First-principles data

At the HSE06 ΔSCF on r2SCAN+rVV10 geometries level, a C atom (in C4H12NSi; bonded to 3 H and N; one of 2 alike) of the adsorbed product of the step O-H* + SiMe2(NMe2)2 → O-SiMe2(NMe2)* + HNMe2 on SiO2 (amorphous, 4.1 surface OH per nm²) (surface concentration Γ = 0.69 nm⁻²) (remark: not checked against measurements; one small patch, and a learned potential made the glass; the surface is metastable, as it has a lower form; the product may have lower forms) shows a change in C 1s binding energy from that of C bonded to one N and 3 H in bis(dimethylamino)dimethylsilane vapour of 0.22 eV. According to RPBE ΔSCF on r2SCAN+rVV10 geometries, a C atom (in C4H12HfN2; bonded to 3 H and N; C-N 1.44 Å) of the adsorbed product of the step Hf(NMe2)3* → Hf(NMe2)2* + NMe2* (earlier: Hf(NMe2)4 dissociates at its bond to NMe2) on clean TiN(100) surface (surface concentration Γ = 0.86 nm⁻²) (remark: not checked against measurements; the program warned about the relaxation's electronic state; the product may have lower forms; the hole is probably overscreened in this small cell) has a core-level C 1s binding-energy shift (relative to C bonded to 3 H and N in gaseous Hf(NMe2)4, a mean over 8 such atoms, after adding the adsorbate-free surface's work function) of -1.88 eV. According to HSE06 ΔSCF on r2SCAN+rVV10 geometries, a C atom (bonded to 3 H and C; one of 4 alike) of intact adsorbed SiH3(NiPr2) on hydroxylated monoclinic ZrO2(-111) surface (4.5 bridging OH/nm²) (surface concentration Γ = 0.75 nm⁻²) (remark: not checked against measurements; a bond of the surface opens) has a C 1s BE shift (reference: C attached to C and 3 H in SiH3(NiPr2) vapor) of -1.29 eV. At the r2SCAN ΔSCF on r2SCAN+rVV10 geometries level, a C atom (in C8H23N4Ti; bonded to 2 H and N, and to 3 W of the surface; one of 2 alike) of reacted Ti(NMe2)4 (split into C8H23N4Ti (on W) and H (on W)) on pristine tungsten (110) substrate (surface concentration Γ = 0.88 nm⁻²) (remark: not checked against measurements; other products may be lower) shows a core-level C 1s binding-energy shift (relative to C bonded to 3 H and N in gaseous Ti(NMe2)4, a mean over 8 such atoms, after adding the adsorbate-free surface's work function) of -0.45 eV, an initial-state part of the C 1s shift (relative to C bonded to 3 H and N in gaseous Ti(NMe2)4, a mean over 8 such atoms, after adding the adsorbate-free surface's work function) of 2.85 eV and a final-state (screening) part of the C 1s shift (relative to C bonded to 3 H and N in gaseous Ti(NMe2)4, a mean over 8 such atoms, after adding the adsorbate-free surface's work function) of -3.30 eV. At the PBEsol ΔSCF on r2SCAN geometries level, C_P-C_P in zinc-blende indium monophosphide [F-43m] (charge +2, atom: C with 1 C at 1.26 Å and 3 In at 2.35 to 2.53 Å, part of the defect) (remark: such values missed their lab check; one k-point can split like atoms by about 0.3 eV) shows a C 1s core-level shift with respect to C_P in the -1 charge state of 1.77 eV. At the PBEsol ΔSCF on r2SCAN geometries level, the Re_Si defect in 4H-carborundum (4H polytype, charge -1, on the Si site with 4 C at 1.89 to 1.90 Å, atom: C with 3 Si at 1.86 Å and 1 Re at 2.03 Å, 2.0 Å from the defect) (remark: such values missed their lab check) shows a ΔE_B(C 1s) relative to the same site in the perfect lattice of -0.57 eV and a C 1s core-level binding energy shift relative to the average over C sites in the perfect crystal of -0.55 eV. According to PBEsol ΔSCF on r2SCAN+rVV10 geometries, a C atom (in a molecule with no bond to the surface; bonded to N and 3 C; one of 2 alike) of intact adsorbed W(NtBu)2(NMe2)2 on β-Si3N4(0001) with 6.0 NH2 and 6.0 NH per nm² (coverage 0.67 per nm²) (remark: not checked against measurements) has a core-level C 1s binding-energy shift (relative to C bonded to N and 3 C in gaseous W(NtBu)2(NMe2)2) of -0.81 eV. At the PBEsol ΔSCF on r2SCAN+rVV10 geometries level, a C atom (in C12H33HfN4; bonded to 3 H and N; C-N 1.46 Å; one of 3 alike) of reacted Hf(NEtMe)4 (turned into C12H33HfN4 (with H from the slab, on O)) on hydroxylated bixbyite In2O3(111), with 3.4 bridging OH per nm² (coverage 0.56 per nm²) (remark: not checked against measurements; other products may be lower) shows a C 1s core-level shift (CLS) vs. C bonded to 3 H and N in gas-phase TEMAH, averaged over 4 such atoms of -0.83 eV. According to HSE06 ΔSCF on r2SCAN+rVV10 geometries, a C atom (bonded to 3 H and C; 3.3 Å above the adsorbate-free surface's top heavy atom) of intact adsorbed acetylacetone (enol) on (1-102) face of alpha-phase Al2O3, hydroxylated to 4.1 terminally bound and 4.1 bridge-bonded OH per nm² (surface concentration Γ = 0.82 nm⁻²) (remark: not checked against measurements; at best metastable, as a reacted form is lower) has a ΔE_B(C 1s) relative to C bound to 3 H and C (non-H neighbor at 1.50 Å) in the free Hacac molecule of 0.06 eV. According to RPBE ΔSCF on r2SCAN+rVV10 geometries, a C atom (bonded to 3 H and C; one of 3 alike) of intact adsorbed tBuCOOH on 0.5 ML O(3-fold hollow)/Mo(110)-(2×1) (surface concentration Γ = 0.89 nm⁻²) (remark: not checked against measurements; the hole is probably overscreened in this small cell; a charge-transfer final state, so the main line may lie higher) has a core-level C 1s binding-energy shift (relative to C bonded to 3 H and C in gaseous tBuCOOH, a mean over 3 such atoms, after adding the adsorbate-free surface's work function) of -0.03 eV. According to r2SCAN ΔSCF on r2SCAN+rVV10 geometries, a C atom (bonded to 3 H and C; one of 8 alike) of intact adsorbed Hf(NEt2)4 on pristine ruthenium (0001) substrate (surface concentration Γ = 0.63 nm⁻²) (remark: not checked against measurements) has a core-level C 1s binding-energy shift (relative to C bonded to 3 H and C in gaseous Hf(NEt2)4, after adding the adsorbate-free surface's work function) of -0.23 eV, an initial-state part of the C 1s shift (relative to C bonded to 3 H and C in gaseous Hf(NEt2)4, after adding the adsorbate-free surface's work function) of 1.93 eV and a final-state (screening) part of the C 1s shift (relative to C bonded to 3 H and C in gaseous Hf(NEt2)4, after adding the adsorbate-free surface's work function) of -2.16 eV. At the PBEsol ΔSCF on r2SCAN+rVV10 geometries level, a C atom (in C3H10NSi; bonded to 3 H and Si; one of 3 alike) of reacted SiMe3(NHSiMe3) (split into C3H9Si (on Si) and C3H10NSi (on Si)) on bare NiSi(010), in the setting Pnma, whose b is the shortest axis (coverage 0.44 per nm²) (remark: not checked against measurements; the thin slab distorts; the surface is metastable, as it has a lower form; other products may be lower; a charge-transfer final state, so the main line may lie higher) shows a core-level C 1s binding-energy shift (relative to C bonded to 3 H and Si in gaseous SiMe3(NHSiMe3), after adding the adsorbate-free surface's work function) of -0.57 eV. According to r2SCAN ΔSCF on r2SCAN+rVV10 geometries, a C atom (bonded to O and 2 C) of intact adsorbed hexafluoroacetylacetone (enol) on hydroxylated m-HfO2(-111) with 2.3 terminal OH, 2.3 bridging OH and 2.3 H2O per nm² (surface concentration Γ = 0.76 nm⁻²) (remark: not checked against measurements; at best metastable, as a reacted form is lower; a bond of the surface opens) has a C 1s core-level shift (CLS) with respect to the C atom of the free Hhfac molecule that is bonded to O and 2 C and lies 1.23, 1.43 and 1.54 Å from its heavy neighbours of -2.55 eV, an initial-state part of the C 1s shift (relative to C bonded to O and 2 C in gaseous Hhfac, 1.23, 1.43 and 1.54 Å from its heavy neighbours) of -1.14 eV and a final-state (screening) part of the C 1s shift (relative to C bonded to O and 2 C in gaseous Hhfac, 1.23, 1.43 and 1.54 Å from its heavy neighbours) of -1.41 eV. At the r2SCAN ΔSCF on r2SCAN+rVV10 geometries level, a C atom (in C6H18N3Sn; bonded to 3 H and N; one of 6 alike) of the adsorbed product of the step O-H* + Sn(NMe2)4 → O-Sn(NMe2)3* + HNMe2 on Si(100)-(2×1):H,OH with one of each on every dimer and all OH along the same edge of the row (surface concentration Γ = 0.85 nm⁻²) (remark: not checked against measurements; the surface is metastable, as it has a lower form; the product may have lower forms) shows a C 1s XPS peak shift in binding energy, referenced to the C site bonded to 3 H and N in the gas-phase TDMASn precursor of -0.33 eV, a C 1s BE shift (initial-state only, vs. C bound to 3 H and N in TDMASn gas) of 0.65 eV and a core-hole screening contribution to the carbon 1s shift relative to C bonded to 3 H and N in gaseous Sn(NMe2)4 of -0.98 eV. At the HSE06 ΔSCF on r2SCAN+rVV10 geometries level, a C atom (bonded to 2 H and 2 C) of intact adsorbed EtCOOH on OH-terminated anatase TiO2(001) (4.7 terminal OH nm⁻²) (surface concentration Γ = 0.78 nm⁻²) (remark: not checked against measurements; the real surface's full reconstruction is left out) shows a core-level C 1s binding-energy shift (relative to C bonded to 2 H and 2 C in gaseous EtCOOH) of -0.45 eV. At the PBEsol ΔSCF on r2SCAN+rVV10 geometries level, a C atom (in C9H24HfN3; bonded to 3 H and N; 2.5 Å above the adsorbate-free surface's top heavy atom) of the adsorbed product of the step O-H* + Hf(NEtMe)4 → O-Hf(NEtMe)3* + HNEtMe on wurtzite ZnO(10-10) hydroxylated to 3.0 terminal and 3.0 bridging OH plus 3.0 adsorbed H2O per nm² (surface concentration Γ = 0.75 nm⁻²) (remark: not checked against measurements; the product may have lower forms) shows a C 1s core-level shift (CLS) vs. C bonded to 3 H and N in gas-phase TEMAH, averaged over 4 such atoms of -0.66 eV. According to HSE06 ΔSCF, a C atom (bonded to 4 Si at 1.79 to 1.86 Å; 2.8 Å from the defect's centre; 1.6 Å into the 4H-SiC from the interface at the Si face (0001) of 4H-SiC) at interstitial H (charge 0; spin moment 1 μB; 1.2 Å into the amorphous SiO2 from the interface at the Si face (0001) of 4H-SiC) in a stack of 4H-SiC slab with SiO2-covered polar surfaces (remark: atoms' shifts narrowly missed their lab check; one small model of the interface; the mean of any spin-split line) has a shift in the carbon 1s core-electron binding energy from its mean inside the pristine 4H-SiC of -0.73 eV. At the RPBE ΔSCF on r2SCAN+rVV10 geometries level, a C atom (in C2H5; bonded to 3 H and C) of reacted GaEt3 (split into C4H10Ga (on Al) and C2H5 (on Al)) on pristine aluminum (111) substrate (surface concentration Γ = 0.91 nm⁻²) (remark: not checked against measurements; other products may be lower) shows a C 1s core-level shift vs. C bonded to 3 H and C in gaseous TEGa (adsorbate-free surface work function added) of -1.85 eV. According to r2SCAN ΔSCF on r2SCAN+rVV10 geometries, a C atom (in C8H20N2Si; bonded to 3 H and C; one of 6 alike) of reacted SiH2(NHtBu)2 (split into C8H20N2Si (on Ir) and 2 × H (on Ir)) on pristine iridium (111) substrate (surface concentration Γ = 0.63 nm⁻²) (remark: not checked against measurements; other products may be lower; the hole is probably overscreened in this small cell; a charge-transfer final state, so the main line may lie higher) has a core-level C 1s binding-energy shift (relative to C bonded to 3 H and C in gaseous SiH2(NHtBu)2, after adding the adsorbate-free surface's work function) of 0.09 eV and a final-state (screening) part of the C 1s shift (relative to C bonded to 3 H and C in gaseous SiH2(NHtBu)2, after adding the adsorbate-free surface's work function) of -1.23 eV. According to r2SCAN ΔSCF on r2SCAN+rVV10 geometries, a C atom (bonded to 3 H and C; one of 4 alike) of intact adsorbed (di-sec-butylamino)silane on pristine copper (111) substrate (surface concentration Γ = 1.14 nm⁻²) (remark: not checked against measurements; the hole is probably overscreened in this small cell) has a core-level C 1s binding-energy shift (relative to C bonded to 3 H and C in gaseous SiH3(NsBu2), a mean over 4 such atoms, after adding the adsorbate-free surface's work function) of -0.34 eV and a final-state (screening) part of the C 1s shift (relative to C bonded to 3 H and C in gaseous SiH3(NsBu2), a mean over 4 such atoms, after adding the adsorbate-free surface's work function) of -1.46 eV. According to HSE06 ΔSCF on r2SCAN+rVV10 geometries, a C atom (bonded to O and Mo; one of 4 alike) of intact adsorbed Mo(CO)6 on adsorbate-free hexagonal La2O3(0001) (surface concentration Γ = 0.83 nm⁻²) (remark: not checked against measurements; a bond of the surface opens; a little less sure, as it converged slowly) has a C 1s XPS chemical shift vs. C bonded to O and Mo in gaseous molybdenum hexacarbonyl of -2.22 eV. According to RPBE ΔSCF on r2SCAN+rVV10 geometries, a C atom (bonded to H and 2 C, and to 2 Ta of the surface; C-C 1.45 to 1.50 Å, C-surface Ta 2.35 to 2.42 Å) of intact adsorbed pyridine on pristine tantalum (110) substrate (surface concentration Γ = 0.81 nm⁻²) (remark: not checked against measurements) has a core-level C 1s binding-energy shift (relative to C bonded to H and 2 C in gaseous pyridine, 1.39 and 1.39 Å from its heavy neighbours, after adding the adsorbate-free surface's work function) of -1.69 eV.